First-principles data

Crystal  Space group  Theory  DOS(EF) [per eV per atom]
trigonal Rh3Ge2  P-3m1  r2SCAN meta-GGA  0.27
triclinic Ba2EuNpO6  P-1  r2SCAN+U  0.53
RhHg2  P4/mmm  r2SCAN meta-GGA  0.31
tetragonal La5Sc4Sn4  I4/m  r2SCAN meta-GGA  0.60
Y3ScAu2  Pmc21  r2SCAN meta-GGA  0.87
tetragonal Sc2CoIr3Si4  P-4m2  r2SCAN meta-GGA  0.57
hexagonal Zr5InSb3  P6_3/mcm  r2SCAN meta-GGA  0.39
rhombohedral titanium diselenide  R-3m  r2SCAN+rVV10  0.18
monoclinic MgPdGa6  C2/m  r2SCAN meta-GGA  0.30
hexagonal Co2SbTe2  P6_3/mmc  r2SCAN+rVV10  0.50
rhombohedral La4Ag3In  R-3m  r2SCAN meta-GGA  0.86
tetragonal BaPd2GaSn  P4/nmm  r2SCAN meta-GGA  0.40
tetragonal NiIrPt  P4/nmm  r2SCAN meta-GGA  1.04
cubic MnAu7  Fm-3m  r2SCAN meta-GGA  0.36
orthorhombic Pd2Bi2Te  Cmc2_1  r2SCAN meta-GGA  0.39
orthorhombic Fe4CoIr5  Pmmm  r2SCAN meta-GGA  0.48